Computed values

Formula, Symmetry, Case, Theory, Remark, Result
the reactant complex of the gas-phase abstraction CrO2Cl2 + CH3 → CrO2Cl + CH3Cl, -, doublet, ωB97M-V//ωB97X-D3(BJ), not checked against measurements, relative enthalpy at 298 K (vs. separated reactants) 1.8 kJ mol⁻¹
α-cristobalite SiO2(101) with 4.9 single silanols per nm², -, "C atom (in C8H22HfN3; bonded to 2 H, N and C; one of 4 alike) of the adsorbed product of the step O-Hf(NEt2)3* + NH3 → O-Hf(NH2)(NEt2)2* + HNEt2 (earlier: Hf(NEt2)4 binds at O-H and loses NEt2 as HNEt2), coverage 0.61 per nm²", r2SCAN ΔSCF on r2SCAN+rVV10 geometries, not checked against measurements; the product may have lower forms, "core-level C 1s binding-energy shift (relative to C bonded to 2 H, N and C in gaseous Hf(NEt2)4, a mean over 8 such atoms) 0.08 eV; initial-state part of the C 1s shift (relative to C bonded to 2 H, N and C in gaseous Hf(NEt2)4, a mean over 8 such atoms) 0.41 eV; final-state (screening) part of the C 1s shift (relative to C bonded to 2 H, N and C in gaseous Hf(NEt2)4, a mean over 8 such atoms) -0.33 eV"
vacancy on the Ga site near the interface of SiO2 and GaN (1-100), -, "1.5 Å from the interface 2 plane, in GaN, coordinated to 4 N", DFT-HSE06, one site in one model; this method missed its lab check, position of the vertical -1 → -2 level above the top of the valence band of GaN 2.62 eV; energy gained by relaxing the defect in charge state -2 from the geometry of charge state -1 0.88 eV; position of the vertical -2 → -1 level above the top of the valence band of GaN 1.20 eV; energy gained by relaxing the defect in charge state -1 from the geometry of charge state -2 0.55 eV; ΔQ between the relaxed geometries of charge states -1 and -2 1.9 amu^½ Å
Al3Nb, No. 139, "W(Nb), chemical potentials bounded by the elemental phases or spontaneous vacancy formation, competing compounds not considered", PBEsol on r2SCAN geometries, not checked against measurements, "solution energy of W under Nb-rich conditions, relative to bulk W 1.06 eV; solution energy of W under Al-rich conditions, relative to bulk W -0.63 eV"
polar orthorhombic (Pca21) Hf0.5Zr0.5O2 with Lu on 6.25% of the cation sites and compensating vacancies on 1.56% of the O sites, -, "(111) film at 0% biaxial strain, one quasi-random Hf15Zr15Lu2O63 cell, lowest unconstrained path found for polarization reversal in 32 formula units", r2SCAN+rVV10, -, volume per cation site at the transition state 33.64 Å³; calculated E_gap (at the transition state) 4.24 eV
a-Ga-Zn-O (cation ratio Ga:Zn = 5:1), -, "O atom (bonded to 3 Ga; 3.05 Å from the defect) at interstitial H (charge +1; as a hydroxyl; nearest metals Ga at 2.3 Å, Ga at 2.3 Å, Ga at 2.5 Å, Ga at 3.3 Å and Ga at 3.3 Å)", DFT-r2SCAN, such values missed their lab check; a learned potential made the glass, ¹⁷O NMR quadrupolar coupling parameter C_Q 4.74 MHz; asymmetry parameter η of the electric field gradient tensor 0.18
Si0.5Ge0.5(100)-(2×1) slab whose dimer atoms each carry one Cl, -, "C atom (in C2H5; bonded to 3 H and C) of reacted ZnEt2 (split into C2H5ClZn (with Cl from the slab, on Cl) and C2H5 (on Ge)), adsorbed at an areal density of 0.82/nm²", r2SCAN+rVV10, one random arrangement of the alloy; other products may be lower, length of the C–H bond 1.09 Å; C–C bond length 1.52 Å; height z (z = 0 at the top heavy atom of the adsorbate-free surface) 0.9 Å
bare (0001)-oriented β-Si3N4 surface, -, "Si atom (in Cl4Si2; bonded to Cl and Si, and to 3 N of the surface) of reacted Si2Cl6 (split into Cl4Si2 (on N and Si) and 2 × Cl (on Si)), adsorbed at an areal density of 0.67/nm²", r2SCAN ΔSCF on r2SCAN+rVV10 geometries, "its lab check passed, but had no case like this; the surface is metastable, as it has a lower form; other products may be lower", "EB(Si 2p3/2) (adsorbate-free surface E_vac = 0, calibrated to one experimental line) 108.39 eV; Si 2p3/2 core-level shift with respect to the substrate line 1.58 eV; initial-state contribution to the Si 2p3/2 core-level shift relative to the substrate peak 2.11 eV; final-state contribution to the Si 2p3/2 core-level shift relative to the substrate peak -0.53 eV"